DFT results

- PtIn2 (space group Fm-3m), (111) surface, 14.9 Å film: revPBE (remark: doubtful: it includes the strain energy of another functional's geometry) surface energy 0.61 J/m2
- GaAlN2 (space group P3m1), (11-20) surface, 7.9 Å film: GGA-PBEsol surface energy 2.14 J/m2
- orthorhombic cesium lead tribromide(010) surface, 9.1 Å thick film: GGA-PBEsol surface energy 0.18 J/m2
- aluminum orthophosphate(001) surface (space group P2_1), 13.4 Å thick film: MACE-MPA-0 (machine-learned potential) surface energy 0.98 J/m2
- CoNiSi4(100) surface (space group Pmmn), 5.7 Å thick film: DFT-LDA surface energy 1.98 J/m2
- Zr2Si (space group I4/mcm), (101) surface, 8.2 Å film: GGA-PBEsol surface energy 2.21 J/m2
- monoclinic zinc tungsten oxide(001) surface, 7.5 Å thick film: GGA-PBE surface energy 0.95 J/m2
- L10 NiCu(110) surface, 7.1 Å thick film: EAM (force field) surface energy 2.67 J/m2
- tantalum(V) oxide(010) surface (space group Pmmn), 19.5 Å thick film: MACE-MPA-0 (machine-learned potential) surface energy 0.69 J/m2
- LiNbS3(11-20) surface (space group R3c), 9.5 Å thick film: DFT-LDA (remark: doubtful: it includes the strain energy of another functional's geometry) surface energy 0.62 J/m2
- pyrite palladium diselenide(010) surface, 12.5 Å thick film: GGA-PBE (remark: doubtful: it includes the strain energy of another functional's geometry) surface energy 0.09 J/m2
- TaWMo (space group Fmm2), (100) surface, 7.9 Å film: PET-OMat-S (machine-learned potential) surface energy 3.38 J/m2
- geikielite (magnesium metatitanate), (11-20) slab, 5.1 Å thick film: LDA+U (remark: doubtful: it includes the strain energy of another functional's geometry) surface energy 1.68 J/m2
- Sr2SeS (space group P4/mmm), (110) surface, 9.3 Å film: r²SCAN surface energy 0.42 J/m2
- FePtNi2(110) surface (space group Imma), 6.3 Å thick film: GGA-PBEsol surface energy 2.11 J/m2
- strontium dichloride(100) surface (space group Pnnm), 9.9 Å thick film: r2SCAN+D3(BJ)-ATM surface energy 0.36 J/m2